Calculations on O₂ dissociation (O₂* → 2 O*) on Ru(0001) with 2.5 preadsorbed acac ligands per nm² (1.59 nm² cell, acac: acetylacetonate) with optB88-vdW//rev-vdW-DF2 (remark: not checked against measurements; an adsorbed state may be short-lived) yield an energy of reaction with all species adsorbed separately of -3.52 eV. Calculations on scission of CH₂CCHCCH₂* into CH₂CCHCCH* and H* on the (011) face of PtSi terminated by Si (axes b < a < c) with rev-vdW-DF2 (remark: not checked against measurements) yield an energy of reaction with all species adsorbed separately of -0.06 eV. With HSE06-D3(BJ)//r²SCAN+rVV10, we obtain for the reaction H* + H* → H2(g) (recombinative desorption) at the two atoms of one dimer (Si-H and Si-H) on H-covered Si₀.₅Ge₀.₅(001)-(2×1) under −2.0% epitaxial strain, commensurate with Si (2.36 nm² simulation cell) (remark: not checked against measurements; one random arrangement of the alloy) an E_rxn to fully separated products of 2.14 eV, a surface reaction energy excluding product desorption of 2.06 eV and an energy of desorption of the gaseous product of 0.08 eV. Calculations on the reaction [CHO2]* + Ru(tmm)(CO)3 → [CHO2]Ru(tmm)(CO)2* + CO (Ru(tmm)(CO)3 = tricarbonyl(trimethylenemethane)ruthenium) at a full inhibitor layer of HCOOH (bound by HCOOH + OH* → CHO2* + H2O; 4.1 per nm²), less one molecule per cell, on amorphous SiO2 with 4.1 OH per nm² (1.45 nm² cell) with optB88-vdW//r²SCAN+rVV10 (remark: not checked against measurements; one patch of a glass that a learned potential made; the slab has a lower form) yield a reaction energy before product desorption, relative to the separated reactants of 0.43 eV and a ΔE_rxn (separated reactants → separated products) of 0.62 eV. Calculations on the etch step *TaBr3 + *Br → TaBr4(g) (the Ta is an adatom, and takes Br from the terrace) on Ta(110) whose terrace holds 3.3 Br atoms per nm² (in-plane supercell area: 1.23 nm2) with rev-vdW-DF2//r²SCAN+rVV10 (remark: not checked against measurements; the open-shell product is less sure) yield a ΔE to the separated products of 5.21 eV and an E_des of the product from its lowest-energy adsorbed state found of 4.97 eV. Calculations on the reaction [C2H3O2]* + RuCpEt(CO)2 → [C2H3O2]Ru(C5H5)Et(CO)* + CO (RuCpEt(CO)2 = dicarbonyl(cyclopentadienyl)(ethyl)ruthenium) at a full inhibitor layer of acetic acid (bound by AcOH + NH2* → C2H3O2* + NH3; 4.3 per nm²) on amorphous Si₃N₄ with 4.3 NH₂ and 4.3 NH per 100 Å² of surface (1.16 nm² periodic slab model) with r²SCAN+rVV10 (remark: not checked against measurements; its edge-sharing tetrahedra may be unusually reactive; one patch of a glass that a learned potential made; the separated products may be too high; the slab has a lower form) yield a ΔE_rxn (separated reactants → separated products) of 1.31 eV. Calculations on CH₂CHCHC(a) → CHCHCHC(a) + H(a) on TiN(100)-N/Ti with r²SCAN+rVV10//rev-vdW-DF2 (remark: not checked against measurements) yield an energy of reaction with all species adsorbed separately of 0.85 eV. With r²SCAN+rVV10//rev-vdW-DF2, we obtain for the reaction Ta(CO)4* → Ta(CO)3* + CO* on Si-terminated TaSi2(10-12) (remark: this method puts whole depositions too far uphill; the surface itself rearranges) an energy of reaction with all species adsorbed separately of -0.61 eV. With optB88-vdW//rev-vdW-DF2, we obtain for the conversion of adsorbed Al(CH₃)₃ and adsorbed NiCl₂ into adsorbed Al(CH₃)₃Cl and adsorbed NiCl on Al/Ni-terminated NiAl(110) (remark: this method puts whole depositions too far uphill) an energy of reaction with all species adsorbed separately of 0.28 eV. Calculations on the reaction H₂* + O* → OH* + H* on Si-terminated tetragonal MoSi₂(112) with RPBE//rev-vdW-DF2 (remark: not checked against measurements) yield an energy of reaction with all species adsorbed separately of -1.12 eV. With RPBE//rev-vdW-DF2, we obtain for Al(CH₂CHCH₂)(C₂H₅)₂(ads) → Al(C₂H₅)₂(ads) + CH₂CHCH₂(ads) on mixed-terminated (Al/Ir) IrAl(110) (remark: this method puts whole depositions too far uphill) an energy of reaction with all species adsorbed separately of -0.62 eV. With rev-vdW-DF2//r²SCAN+rVV10, we obtain for the reaction HfCpCl3 → C5H4Cl3Hf* + H* (by C-H scission; HfCpCl3 = trichloro(cyclopentadienyl)hafnium) on Mo (110), bare (1.12 nm² periodic slab model) (remark: not checked against measurements; other bonds change too) a ΔE_rxn (separated reactants → adsorbed products, surface annealed) of -3.19 eV. With rev-vdW-DF2, we obtain for the reaction cyclo[C(CH2CH3)CH2CH2CHCH]* → EtCpH* + H* on Rh(111) (EtCpH: 1-ethylcyclopentadiene) (remark: not checked against measurements) an energy of reaction with all species adsorbed separately of -0.40 eV. With ωB97M-V//r²SCAN+rVV10, we obtain for the reaction O-[C6H11]* + Hf(NMe2)4 → O-Hf(NMe2)3* + [C6H11]NMe2 (Hf(NMe2)4 = tetrakis(dimethylamido)hafnium) at a full inhibitor layer of 3-hexyne (bound by hexyne + H* → C6H11*; 2.5 per nm²) on amorphous HfO₂ with 6.7×10¹⁴ OH/cm² (1.19 nm² periodic slab model) (remark: not checked against measurements; one patch of a glass that a learned potential made; the separated products may be too high) a ΔE_rxn (separated reactants → separated products) of -0.54 eV. With rev-vdW-DF2//r²SCAN+rVV10, we obtain for the reaction [C6H5N]H* + Mo(NMe2)4 → [C6H5N]Mo(NMe2)3* + HNMe2 (Mo(NMe2)4 = tetrakis(dimethylamido)molybdenum) at a full inhibitor layer of aniline (bound by aniline + OH* → C6H6N* + H2O; 4.5 per nm²), less one molecule per cell, on amorphous Al₂O₃ with 7.2×10¹⁴ OH/cm² (1.11 nm² periodic slab model) (remark: not checked against measurements; one patch of a glass that a learned potential made; the separated products may be too high; the slab has a lower form) a ΔE_rxn (separated reactants → separated products) of 1.32 eV. With optB88-vdW//rev-vdW-DF2, we obtain for the reaction CF3C(O)2CHC(CF3)O* → hfac* + O* on Cu(111) (hfac: hexafluoroacetylacetonate) (remark: not checked against measurements) an energy of reaction with all species adsorbed separately of 0.09 eV. With r²SCAN+rVV10//rev-vdW-DF2, we obtain for the bond scission of adsorbed CNC(CH3)NCHO that gives CNC(CH3)NCO* and H* on iridium (111) (remark: not checked against measurements) an energy of reaction with all species adsorbed separately of -0.24 eV. Calculations on the surface reaction CH₃CH_ads → CH₃_ads + CH_ads over W(110) with RPBE//rev-vdW-DF2 (remark: not checked against measurements) yield an energy of reaction with all species adsorbed separately of -0.98 eV. Calculations on the cleavage of adsorbed CH₃C into adsorbed CH₂C and one H adatom on the Si-terminated (021) face of TiSi₂ in the C49 structure (lattice constants ordered a < c < b) with RPBE//rev-vdW-DF2 (remark: not checked against measurements) yield an energy of reaction with all species adsorbed separately of 0.46 eV. Calculations on scission of CH₃NCH* into CH₃NC* and H* on γ-TiAl(110) terminated by Al with r²SCAN+rVV10//rev-vdW-DF2 (remark: not checked against measurements; the slab's lower magnetic state isn't used) yield an energy of reaction with all species adsorbed separately of -0.46 eV. Calculations on the reaction Si-H* + RuO4 → Si-(RuO4·H)* on Si(100)-(2×1):H with one H per dimer atom (1.18 nm² periodic slab model) with optB88-vdW//r²SCAN+rVV10 (remark: not checked against measurements) yield a ΔE_rxn (separated reactants → adsorbed products, surface annealed) of -2.85 eV.